First-principles data

DD-r2SCANH predicts that sodium molybdenum oxide (NaMoO₂) [P-1] has a calculated widest gap near the Fermi level of 1.847 eV and a calculated gap between filled and empty levels of 1.847 eV. HSE03 gives a neutral vacancy on the oxygen sublattice (V_O) (3-fold site) in CuSO₃ [C2/m] (30-site supercell) a calculated widest gap near the Fermi level of 1.762 eV, a calculated gap between filled and empty levels of 0.913 eV, a net spin moment of the cell of 0.000 μB and a largest spin moment on one atom of 0.721 μB. optB88-vdW predicts that a (0 0 1)-oriented surface of rubidium lithium bromide (RbLiBr₂) [Immm] (7.7 Å thin film) has a calculated smallest direct gap of 3.661 eV. TM gives K₂TeI₂Br₂ [Fmmm] a mean electron mass of 0.38 m_e. r2SCAN meta-GGA gives a (0 0 1)-oriented surface of zirconium nitride (Zr₂N) [I4₁/amd] (11.9 Å thin film) a work function of 3.23 eV. r2SCAN meta-GGA predicts that strontium aluminum arsenide (SrAl₂As₂) [P6₃/mmc] has a hole mass (harmonic mean over directions) of 0.187 m_e. GGA-PBEsol gives a (1 0 0)-oriented surface of calcium platinum aluminum silicide (CaPt₂AlSi) [P4/nmm] (16.5 Å thin film) a work function of 3.92 eV. When FePd3 (Pm-3m) is measured, the ordered moment is 3 μB (for Fe, atomically ordered, neutron diffraction). HSE06 hybrid DFT predicts that L12 FePd₃ has a density of states within about 0.4 eV of the Fermi level of 0.388 states/eV per atom, a spin polarisation near the Fermi level of -28.99 % and a largest spin moment on one atom of 3.821 μB. HSE06 hybrid DFT gives CdHg4S2Se3 [Imm2] a calculated band gap of 0.33 eV. MACE-MPA-0 (machine-learned potential) predicts that zirconium rhodium arsenide (ZrRhAs) [Pnma] has a volume of 16.8 Å³/atom. MACE-MPA-0+D3(BJ) (machine-learned potential) gives a neutral vacancy on the chlorine sublattice (v_Cl) (next to 2 Mg and 1 V) in magnesium vanadium chloride (MgV₂Cl₆) [C2/m] (27 atoms per supercell, pure elements as reference) (remark: not the ground state) a defect formation energy of 4.07 eV. TASK predicts that a (1 1 1)-oriented surface of calcium tin oxide (Ca₆Sn₂O) [Fm-3m] (11.2 Å thin film) has a work function of 2.80 eV. GGA-PBEsol predicts that a neutral vacancy on the thallium sublattice (V_Tl) in rubidium thallium fluoride (Rb₄TlF₅) [I4] (40-site supercell) has a net spin moment of the cell of 1 μB and a largest spin moment on one atom of 0.259 μB. HSE06 hybrid DFT gives lead incorporated on the copper sublattice (Pb_Cu) in delafossite copper aluminum dioxide [R-3m] (25% Pb-doped) a calculated widest gap near the Fermi level of 0.653 eV and a calculated gap between filled and empty levels of 0.000 eV. GGA-PBEsol gives the (100) surface of SrCo2GeP [I4mm] (3.8 Å film) a work function of 4.41 eV. HLE16 predicts that GaAl₄NAs₄ [Cm] has a calculated widest gap near the Fermi level of 0.950 eV and a calculated gap between filled and empty levels of 0.950 eV.